First-principles data

- Ti5MoSb2 (P-4m2): DFT (PBEsol) elastic modulus C33 266.5 GPa, elastic modulus C44 20.86 GPa, Poisson's ratio (Voigt–Reuss–Hill average) 0.385, polycrystalline longitudinal sound velocity 5.243 km s⁻¹, transverse elastic wave velocity in the polycrystal 2.264 km s⁻¹, Debye temperature ΘD from the average sound velocity 297.5 K